DFT results

formula & space group & system & theory & result & experimental value \\
\hline
cubic H₈Hf₃Li & No. 221 & - & r²SCAN & atomic volume 8 Å³/atom & - \\
rhombohedral GaS & No. 160 & - & r2SCAN with the gap of HSE06, with independent particles & maximum principal index of refraction at λ = 1550 nm 2.54 & - \\
orthorhombic GaGd₃S₆ & No. 36 & - & r²SCAN & atomic volume 24 Å³/atom & - \\
orthorhombic CoSiTa & No. 62 & - & r²SCAN & bulk modulus B 253 GPa & - \\
CrB-type BNb & No. 63 & - & isotropic Eliashberg theory in r2SCAN & T_c from the isotropic Eliashberg equations using r2SCAN with any SOC correction applied 0.0 K & - \\
cubic AgIn₅S₈ & No. 216 & - & r2SCAN+rVV10 & ρ 4.90 g/cc; formation energy with respect to competing phases -21 meV per atom; cohesive energy E_c 3.66 eV atom⁻¹ & AgIn5S8 (spinel, Fd-3m): density = 4.85 g/cm³ (experimental, not X-ray) \\
MnRhSb6 & C2/m & (010) surface & r²SCAN & electron work function 4.7 eV & - \\
HgCdO2 & C2/m & - & r²SCAN & phononic thermal conductivity κ_ph parallel to the crystallographic a axis at room temperature from the BTE at the r2SCAN level 8.13 W/mK; κ_ph(300 K) parallel to b from the Peierls–Boltzmann equation at the r²SCAN level 8.64 W/mK; r2SCAN BTE lattice thermal conductivity along c at room temperature 15.10 W/mK; Λ at κ_cum/κ_L = 0.5 (r2SCAN phonon BTE, 300 K) 53.6 nm; directionally averaged lattice thermal conductivity κ_l at room temperature for a monoisotopic composition (Peierls–Boltzmann equation, r2SCAN) 11.05 W/mK; fractional four-phonon contribution to the inverse lifetime of heat-carrying phonons at room temperature from Boltzmann transport theory at the r2SCAN level 7.7 % & - \\
CrTiN2 & R-3m & - & r2SCAN, with independent particles & film k at 193 nm 1.92; film n at 193 nm 2.32; film thickness required to reach an optical density of 3 at 193 nm 54 nm & - \\
rhombohedral CdIn₄P₄S & No. 160 & - & r2SCAN+rVV10 & ΔH_f -0.4 eV atom⁻¹ & - \\
orthorhombic LaMg₄Ni(211) surface & No. 51 & no spin & r²SCAN & surface energy σ 0.9 J/m2 & - \\
Ag2In2Te3Se & C2 & - & phonons at Γ and the response to a field (r2SCAN+rVV10) & static dielectric constant used in AMSET 12.1; effective PO phonon energy ħω_PO 20 meV & - \\
tetragonal Ni₄P₂Ta & No. 136 & - & r2SCAN+rVV10 & atomic volume 11 Å³/atom & - \\
K3Ta3O6(BO3)2 & P-62m & (10-10) surface & r²SCAN & surface energy σ 1.1 J/m2 & - \\
monoclinic In₂Te₃ & No. 9 & wavelength: 405, thickness: 500, diameter: 20, bias: 1.2, gap: HSE06, bands: semilocal & a photodiode's simulation (drift-diffusion, with HSE06's gap and AMSET on r2SCAN's bands) & photodetector bandwidth 34.02 GHz; QE at 405 nm 100 %; bandwidth-efficiency product 34.023 GHz; J_sat 4975.7 A/cm² & - \\
rhombohedral Hf₆O & No. 148 & - & r²SCAN & bulk modulus B 135 GPa & - \\
orthorhombic GaO₆Sm₃ & No. 36 & - & BSE on r2SCAN & O K-edge XLD 1.56 Mb; BSE depth of the lowest-energy O K-edge XAS peak below the CBM 0.3 eV & - \\
monoclinic MnSc₄Se₇ & No. 8 & - & r²SCAN & ΔH_f -1.7 eV atom⁻¹ & - \\
hexagonal Mg₂SrZn₃ & No. 191 & - & r²SCAN & bulk modulus B 45 GPa & - \\
monoclinic O₄Ti₂V & No. 12 & - & r2SCAN+U & average linear thermal expansion coefficient at room temperature from r2SCAN+U in the full quasi-harmonic approximation 6.0 ppm/K; percentage of the positive CTE contribution offset by negative-Grüneisen modes at room temperature (r2SCAN+U) 3 % & - \\
orthorhombic Cs₂O₄Te & No. 62 & - & r2SCANh & magnetization M 0.0 μB/atom & - \\
wolframite-type MnMoO₄ & No. 13 & - & Boltzmann equation in r2SCAN+U & coherence fraction κ_C/κ_L at room temperature (r2SCAN+U, BTE) 7.66 %; mean fractional linewidth ⟨Γ/ω⟩ at room temperature from the r2SCAN+U phonon Boltzmann equation 2.36 % & - \\
tetragonal AlLiSe₂ & No. 122 & - & r²SCAN & phononic thermal conductivity κ_ph parallel to the crystallographic a axis at room temperature from the BTE at the r2SCAN level 11.15 W/mK; κ_ph(300 K) parallel to b from the Peierls–Boltzmann equation at the r²SCAN level 11.15 W/mK; r2SCAN BTE lattice thermal conductivity along c at room temperature 14.95 W/mK; Λ at κ_cum/κ_L = 0.5 (r2SCAN phonon BTE, 300 K) 130.7 nm; directionally averaged lattice thermal conductivity κ_l at room temperature for a monoisotopic composition (Peierls–Boltzmann equation, r2SCAN) 13.16 W/mK; fractional four-phonon contribution to the inverse lifetime of heat-carrying phonons at room temperature from Boltzmann transport theory at the r2SCAN level 11.7 % & - \\
tetragonal AuI & No. 138 & - & r2SCAN+rVV10 & ΔH_f 0.0 eV atom⁻¹ & formation enthalpy = 0 eV/atom (298 K) \\